{"formula": "KLaHf2O6", "sg": "Imm2", "case": "(100) surface, 8.8 Å film", "xc": "HSEsol", "remark": "doubtful: the cells may differ in a second way, such as a distortion that only some of them made, so their differences needn't come from the stated change", "calculated band gap [eV]": 5.20}
{"formula": "zinc-blende GaN", "case": "(110) face, 11.1 Å film", "measured": "GaN (P63mc): ionisation energy 7.5 eV (p-type; sum of electron affinity and band gap)", "xc": "PBEsol+D3", "ionization potential [eV]": 5.72}
{"formula": "Ta2WMo2", "sg": "#12", "xc": "EAM (force field)", "lowest optical phonon at the zone centre (negative if imaginary) [cm⁻¹]": 90.57}
{"formula": "TiSiC2", "sg": "#160", "xc": "PET-MAD-S 1.6+D3(BJ) (machine-learned potential)", "energy of formation [eV per atom]": -0.22}
{"formula": "PdAuSn8", "sg": "#21", "xc": "PET-MAD-S 1.6 (machine-learned potential)", "remark": "without LO-TO splitting", "top optical phonon [cm⁻¹]": 141}
{"formula": "CdInGaO4", "sg": "#74", "xc": "PW91", "volume [Å³ per atom]": 13.2}
{"formula": "CuIn2PS2", "sg": "#119", "case": "(100) face, 4.0 Å film", "xc": "HSE06", "calculated smallest direct gap [eV]": 1.888}
{"formula": "ordered AlP0.5As0.5", "sg": "#160", "case": "(11-20) face, 3.9 Å film", "xc": "r2SCAN", "electron affinity [eV]": 3.62}
{"formula": "Sr2CuO4", "sg": "#139", "case": "(001) face, 18.1 Å film", "xc": "LDA", "remark": "doubtful", "density of states within about 0.2 eV of the Fermi level [states/eV per atom]": 0.389}
{"formula": "spinel LiTi2O4", "sg": "#227", "case": "B dopant on an O site, 12.5% B", "xc": "PBEsol", "lattice constant a [Å]": 8.461, "mean distance from the doped site to its 4 nearest neighbours [Å]": 2.146, "change in volume per atom [%]": 3.716}
{"formula": "sulvanite-type Cu3TaS4", "case": "Br dopant on a S site, 1 in 16", "xc": "PBEsol", "largest spin moment on one atom [μB]": 0.350}
{"formula": "ordered In0.5Ga0.5N", "sg": "#156", "case": "neutral native Ga interstitial, 48-atom cell", "xc": "PBEsol", "largest shift of a host atom [Å]": 1.301}
{"formula": "TlSe-type TlInS2", "case": "(100) face, 3.9 Å film", "measured": "bulk TlInS2 (C2/c): band gap 2.2 eV (indirect)", "xc": "HSE06@PBE", "calculated band gap [eV]": 2.13}
{"formula": "B3N2P", "sg": "#8", "case": "neutral P antisite on the N site (site 4 of 4), 36-atom cell, from the pure elements", "xc": "PBE", "remark": "doubtful: it includes the strain energy of another functional's geometry", "defect formation energy [eV]": 3.13}
{"formula": "SnPtSe4", "sg": "P-3m1", "case": "Cr substituting for Sn, 1 in 4", "xc": "rev-vdW-DF2", "lattice constant a [Å]": 3.815, "lattice constant c [Å]": 10.64, "mean distance from the doped site to its 6 nearest neighbours [Å]": 2.541, "change in volume per atom [%]": -4.034}
{"formula": "CoCuAl2", "sg": "#26", "xc": "PBE", "volume [Å³ per atom]": 12.7}
{"formula": "AlN", "sg": "#216", "case": "(110) face, 9.3 Å film", "measured": "bulk AlN (zincblende, F-43m): band gap 5.34 eV", "xc": "HSE06@PBE", "calculated band gap [eV]": 3.84}
{"formula": "Ba2OS", "sg": "#166", "xc": "PBEsol", "calculated band gap [eV]": 1.91}
{"formula": "NaZn13", "sg": "Fm-3c", "case": "neutral Zn vacancy (10-fold site), 28-atom cell, Zn-rich", "xc": "PBEsol", "defect formation energy [eV]": 1.08}
{"formula": "β-Si3N4", "case": "(0001) face, 7.3 Å film", "xc": "PBE0@PBE", "ionization potential [eV]": 7.06}
{"formula": "MoW3P4Br4", "case": "sheet", "xc": "PBEsol", "remark": "doubtful", "electron affinity [eV]": 2.96}
{"formula": "ThCr2Si2-type BaRu2As2", "sg": "I4/mmm", "case": "(101) surface, 7.9 Å film", "xc": "r2SCAN", "work function [eV]": 4.16}
{"formula": "Al4GeO8", "sg": "#12", "case": "neutral Al vacancy defect (4-fold site), 26-atom cell, from the pure elements", "xc": "PBEsol+D3(BJ)", "remark": "doubtful: it includes the strain energy of another functional's geometry", "defect formation energy [eV]": 12.57}
{"formula": "NaBeSb", "sg": "#194", "case": "Al dopant on a Be site, under -1.6% of biaxial strain in the (0001) plane, 1 in 8", "xc": "PBEsol", "remark": "doubtful", "calculated widest gap near the Fermi level [eV]": 0.426}
{"formula": "YSc5N6", "sg": "#12", "case": "(100) face, 14.6 Å film", "xc": "PBE", "mean distance to the nearest neighbour [Å]": 2.174, "distance between the film's outermost nuclei [Å]": 12.80, "shortest distance between two atoms [Å]": 2.100}
{"formula": "AgCuNiAl", "sg": "#216", "case": "Pb dopant on an Al site, 1 in 8", "xc": "PBE", "substitution energy [eV]": 2.01}
{"formula": "NbP", "sg": "#109", "case": "(110) face, 4.7 Å film", "xc": "PBEsol", "surface energy [J/m²]": 2.31}
{"formula": "Hf2TeSe3", "case": "sheet", "xc": "PBE", "ionization potential [eV]": 4.97}
{"formula": "Fe3CoPdNi", "sg": "Amm2", "case": "Pt substituting for Pd, 25% Pt", "xc": "PBE", "lattice constant a [Å]": 3.608, "lattice constant b [Å]": 3.718, "lattice constant c [Å]": 10.93, "mean distance from the doped site to its 12 nearest neighbours [Å]": 2.611, "change in volume per atom [%]": 0.093}
{"formula": "CdZn2STe2", "sg": "#8", "case": "neutral S vacancy defect, 36-atom cell", "xc": "HSE06@PBE", "calculated widest gap near the Fermi level [eV]": 1.761, "calculated gap between filled and empty levels [eV]": 1.761}
{"formula": "Si3Ge", "sg": "Cc", "xc": "PBEsol", "density of states within about 0.4 eV of the Fermi level [states/eV per atom]": 0.146, "energy of mixing from Si and Ge in the Ia-3 structure [meV/atom]": 15.44}
{"formula": "ordered Mg0.875Zn0.125S", "sg": "#65", "case": "Ag dopant on a Mg site (site 1 of 4), 1 in 21", "xc": "HSE06", "calculated widest gap near the Fermi level [eV]": 1.728, "calculated gap between filled and empty levels [eV]": 0.712, "net spin moment of the cell [μB]": 1, "largest spin moment on one atom [μB]": 0.239}